First-principles data

With r2SCAN+rVV10 on rescaled rev-vdW-DF2 geometries, we obtain for Sc-terminated ScSi(010) with one Si atom 5.4 Å below the surface replaced by Ru (axes c < a < b) (remark: the same calculation in rev-vdW-DF2 missed its lab check on pure metals; run without spin, though it may be magnetic) a substitution energy (Ru taken from solid Ru, Si returned to solid Si) of 1.38 eV.
Calculations on Ir_Al in Al₃Ti(110) (Al termination, depth 1.1 Å) with BEEF-vdW on rescaled rev-vdW-DF2 geometries (remark: the same calculation in rev-vdW-DF2 missed its lab check on pure metals) yield a substitution energy (Ir taken from solid Ir, Al returned to solid Al) of -0.54 eV and a segregation energy (from the like site 4.0 Å deep, negative if this site is favored) of -0.89 eV.
With BEEF-vdW on rescaled rev-vdW-DF2 geometries, we obtain for the CoSi(100) slab with one Ir atom substituted at the Co site 4.3 Å below its Co/Si-terminated surface (remark: the same calculation in rev-vdW-DF2 missed its lab check on pure metals; the clean slab may be magnetic) a substitution energy (Ir taken from solid Ir, Co returned to ferromagnetic solid Co) of 0.24 eV.
Calculations on Hf in place of one Ni atom 5.2 Å below the ferromagnetic Ni(100) surface with BEEF-vdW on rescaled rev-vdW-DF2 geometries (remark: the same calculation in rev-vdW-DF2 missed its lab check on pure metals) yield a substitution energy (Hf taken from solid Hf, Ni returned to ferromagnetic solid Ni) of -1.21 eV.
With r2SCAN+rVV10 on rescaled rev-vdW-DF2 geometries, we obtain for S_Mo in MoSi₂(10-11) (hexagonal, Si termination, site depth 2.4 Å) (S shifts off the site during geometry optimization) (remark: the same calculation in rev-vdW-DF2 missed its lab check on pure metals; metastable, as a structure with a displaced host atom lies over 1 eV lower) a substitution energy (S taken from gaseous H2S minus H2, Mo returned to solid Mo) of 3.97 eV and a segregation energy (from the like site 4.6 Å deep, negative if this site is favored) of -0.38 eV.
Calculations on Zr in place of one Ta atom 4.2 Å below the Si-terminated TaSi2(10-12) surface with BEEF-vdW on rescaled rev-vdW-DF2 geometries (remark: the same calculation in rev-vdW-DF2 missed its lab check on pure metals) yield a substitution energy (Zr taken from solid Zr, Ta returned to solid Ta) of -0.02 eV.
Calculations on Y on Zr's site in amorphous Ru50Zr50 (mean over sites) with r2SCAN (remark: not checked against measurements; a learned potential made the glass; only 1 site gave a value) yield a substitution energy (against bulk Y and bulk Zr) of 0.57 eV.
Calculations on Ni/Si-terminated NiSi(010) with one Si atom 3.3 Å below the surface replaced by Sn (cell edges b₀ < a₀ < c₀) with RPBE on rescaled rev-vdW-DF2 geometries (remark: the same calculation in rev-vdW-DF2 missed its lab check on pure metals) yield a substitution energy (Sn taken from solid α-Sn, Si returned to solid Si) of 1.29 eV and a segregation energy (from the like site 5.0 Å deep, negative if this site is favored) of -0.12 eV.
Calculations on TiN(100) with Nb in place of one N atom 2.1 Å below the surface with RPBE on rescaled rev-vdW-DF2 geometries (remark: the same calculation in rev-vdW-DF2 missed its lab check on pure metals; metastable, as a structure with a displaced host atom lies over 1 eV lower) yield a substitution energy (Nb taken from solid Nb, N returned to gaseous NH3 minus 3/2 H2) of 10.20 eV and a segregation energy (from the like site 4.3 Å deep, negative if this site is favored) of 0.36 eV.
Calculations on Al-terminated γ-TiAl(110) with one Al atom replaced by Pd at a depth of 2.7 Å (reference cell for Miller indices: 4 atoms) with RPBE on rescaled rev-vdW-DF2 geometries (remark: the same calculation in rev-vdW-DF2 missed its lab check on pure metals) yield a substitution energy (Pd taken from solid Pd, Al returned to solid Al) of -0.42 eV and a segregation energy (from the like site 5.5 Å deep, negative if this site is favored) of -0.10 eV.
Calculations on Rh_Al in Al₃Ta(110) (Al termination, depth 4.0 Å) with r2SCAN+rVV10 on rescaled rev-vdW-DF2 geometries (remark: the same calculation in rev-vdW-DF2 missed its lab check on pure metals) yield a substitution energy (Rh taken from solid Rh, Al returned to solid Al) of 0.90 eV.
Calculations on Br_Si defect 2.8 Å beneath the Si/Ti-terminated (131) surface of C54 TiSi₂ (indices refer to a cell with a < b < c) with rev-vdW-DF2 (remark: this method missed its lab check on pure metals) yield a substitution energy (Br taken from gaseous HBr minus ½ H2, Si returned to solid Si) of 1.68 eV and a segregation energy (from the like site 4.6 Å deep, negative if this site is favored) of 0.05 eV.
Calculations on Li at an Ta site in a-TaC (arithmetic mean over sites) with PBEsol on r2SCAN geometries (remark: not checked against measurements; a learned potential made the glass) yield a substitution energy (against bulk Li and bulk Ta) of 1.79 eV.
Calculations on Hf at an Ru site in a-Ru₃₇Ta₃₇N₂₆ (arithmetic mean over sites) with r2SCAN (remark: not checked against measurements; a learned potential made the glass; only 2 sites gave a value) yield a substitution energy (against bulk Hf and bulk Ru) of -0.45 eV.
Calculations on H substituting for one Mo atom at a depth of 2.1 Å in Mo(110) (H at the vacancy edge, cost of creating the vacancy included) with rev-vdW-DF2 (remark: this method missed its lab check on pure metals; metastable, as the impurity lies lower away from the site) yield a substitution energy (H taken from gaseous ½ H2, Mo returned to solid Mo) of 2.51 eV and a segregation energy (from the like site 4.4 Å deep, negative if this site is favored) of -0.01 eV.
Calculations on Si/Ti-terminated Ti₅Si₃(0001) with one Ti atom 5.1 Å below the surface replaced by Ir with rev-vdW-DF2 (remark: this method missed its lab check on pure metals) yield a substitution energy (Ir taken from solid Ir, Ti returned to solid Ti) of 0.40 eV.
Calculations on Zn in place of one Ti atom 0.4 Å below the Si/Ti-terminated TiSi(210) surface (axes b < c < a) with rev-vdW-DF2 (remark: this method missed its lab check on pure metals) yield a substitution energy (Zn taken from solid Zn, Ti returned to solid Ti) of 1.36 eV and a segregation energy (from the like site 5.1 Å deep, negative if this site is favored) of -1.79 eV.
Calculations on Pd in place of one Ni atom 4.2 Å below the Al/Ni-terminated NiAl(110) surface with BEEF-vdW on rescaled rev-vdW-DF2 geometries (remark: the same calculation in rev-vdW-DF2 missed its lab check on pure metals) yield a substitution energy (Pd taken from solid Pd, Ni returned to ferromagnetic solid Ni) of -0.09 eV.
Calculations on Ta_Si in ZrSi₂(021) (Si termination, depth 0.4 Å) (lattice parameters c < a < b, Ta relaxed off-site) with rev-vdW-DF2 (remark: this method missed its lab check on pure metals; metastable, as a structure with a displaced host atom lies lower) yield a substitution energy (Ta taken from solid Ta, Si returned to solid Si) of 2.82 eV and a segregation energy (from the like site 5.3 Å deep, negative if this site is favored) of 0.01 eV.
With r2SCAN+rVV10 on rescaled rev-vdW-DF2 geometries, we obtain for substitutional Sc at the Cu site 1.0 Å below the Al-terminated θ-CuAl₂(001) surface (Sc shifts off the site during geometry optimization) (remark: the same calculation in rev-vdW-DF2 missed its lab check on pure metals; a whole plane shifted sideways, so it may depend on the slab's size) a substitution energy (Sc taken from solid Sc, Cu returned to solid Cu) of 0.32 eV.
Calculations on B on Ta's site in amorphous Ta50N32O18 (mean over sites) with r2SCAN (remark: not checked against measurements; a learned potential made the glass) yield a substitution energy (against bulk B and bulk Ta) of 1.26 eV.
Calculations on Li at an Ru site in a-Ru₃₇Ta₃₇N₂₆ (arithmetic mean over sites) with RPBE on r2SCAN geometries (remark: not checked against measurements; a learned potential made the glass; only 2 sites gave a value) yield a substitution energy (against bulk Li and bulk Ru) of 0.48 eV.
Calculations on Al/Co-terminated CoAl(110) with one Co atom 0.2 Å below the surface replaced by Rh with r2SCAN+rVV10 on rescaled rev-vdW-DF2 geometries (remark: the same calculation in rev-vdW-DF2 missed its lab check on pure metals; the slab may have a lower magnetic state) yield a substitution energy (Rh taken from solid Rh, Co returned to ferromagnetic solid Co) of -1.42 eV and a segregation energy (from the like site 4.1 Å deep, negative if this site is favored) of -0.43 eV.
Calculations on Ga at an Ta site in a-Ta₃₉Al₁₄N₄₇ (arithmetic mean over sites) with PBEsol on r2SCAN geometries (remark: not checked against measurements; a learned potential made the glass) yield a substitution energy (against bulk Ga and bulk Ta) of 2.31 eV.